Computed values

| Compound | Space group | System | experiment | Theory | Remark | Result |
|---|---|---|---|---|---|---|
| Rh₂O₃ | R-3c | - | band gap 1.4 eV (I) | DFT-PBE | - | computed band gap Eg 0.6 eV |
| Mg2CdZn3O6 | P31m | - | - | DFT-PBEsol | - | a 5.732 Å; lattice parameter c 5.242 Å; volumetric mass density 5.045 g cm⁻³; average nearest-neighbor distance 1.980 Å; shortest interatomic distance 1.943 Å |
| ordered W₀.₅Mo₀.₅STe | Cm | nanosheet, 2L | - | r²SCAN+D3(BJ) | - | cleavage energy Ecl 0.4 J/m^2 |
| Tl2AlInSe4 | I-42m | (100) surface, 4.0 Å film | - | HSE06@PBE | - | E_vac − E_VBM 6.1 eV |
| L21 VCo₂Sn | - | - | saturation moment per atom 0.302 μB (L2_1 Heusler) | WC | - | net magnetization 0.7 Bohr magnetons per atom |
| NaYAgIn | P4mm | - | - | DFT (LDA) | doubtful: it includes the strain energy of another functional's geometry | ΔEf -0.2 eV atom⁻¹ |
| Sn | Fm-3m | (001) surface, 9.5 Å film | - | DFT (r2SCAN) | - | average nearest-neighbor distance 3.234 Å; distance between the top and bottom atomic planes of the slab 6.898 Å; shortest interatomic distance 3.234 Å |
| RuNi₆Al₇ | P4/mmm | point defect Fe_Ni (site 1 of 3), doped with 16.7% iron | - | DFT-PBEsol | - | density of electronic states g(E) within roughly 0.4 eV on either side of the Fermi level 0.515 states/eV per atom |
| ordered NiGe₀.₅Si₀.₅(010) surface | Pmc2₁ | 5.6-Å-thick slab | - | DFT (LDA) | doubtful: it includes the strain energy of another functional's geometry | γ_surf 2.4 J/m^2 |
| L11 CoPt | R-3m | (10-10) surface, 5.4 Å film | bulk CoPt (phase not stated): band gap 0 eV (metallic, no gap) | DFT-PBEsol | - | computed band gap Eg 0.0 eV |
| RuCuAl₄(100) surface | I422 | 8.9-Å-thick slab | - | PET-MAD-S 1.6 (machine-learned potential) | - | γ_surf 2.0 J/m^2 |
| Cu3Au-type ZnPt₃(111) surface | - | 6.8-Å-thick slab | - | DFT-PBE | - | density of electronic states g(E) within roughly 0.2 eV on either side of the Fermi level 0.990 states/eV per atom |